Calculated properties

With GGA-PBEsol, we obtain for BeMg₂S₄Zn (P4̄2m, No. 111) a total (electronic + ionic) dielectric constant of 7.7. With GGA-PBEsol, we obtain for AlGaO₆Y₂ (P2₁/c, No. 14) a total (electronic + ionic) dielectric constant of 18.1. Calculations on CdTiO₃ (cadmium titanate) (R3c, No. 161) (same cell size and shape as MgTiO₃) with r²SCAN yield a total (electronic + ionic) dielectric constant of 37.9. Experiment gives unstrained CdTiO3 (orthorhombic distorted perovskite, Pnma) a static permittivity of 250 (298 K). With r2SCAN+D3(BJ)-ATM, we obtain for CsCuK₄O₂Se (P4/mmm, No. 123) (uniaxially strained by +1.5% along [001], zero transverse strain) a total (electronic + ionic) dielectric constant of 8.2. With GGA-PBEsol, we obtain for Ba₂GeO₄ (barium orthogermanate) (Fddd, No. 70) (same cell size and shape as Ba₂SiO₄) a total (electronic + ionic) dielectric constant of 10.0. Calculations on H₆RuSr₂ (Fm3̄m, No. 225) (biaxial ε_∥ = +1%, (001) plane) with r²SCAN yield a total (electronic + ionic) dielectric constant of 10.1. With r²SCAN, we obtain for GeHfMgO₅ (Cmc2₁, No. 36) a total (electronic + ionic) dielectric constant of 13.4. Calculations on Sc2InAlGaN5 (Cm) with GGA-PBEsol yield a total (electronic + ionic) dielectric constant of 51.0.